Computed values

Fe3Co2Ni (P4/mmm), -1.2% biaxial strain in the (001) plane by AM05 → mean atomic volume 10.9 Å3/atom
La4MgOS6 (P63mc, #186), +1% [0001] uniaxial strain by MACE-MPA-0 (machine-learned potential) → mean atomic volume 22.5 Å3/atom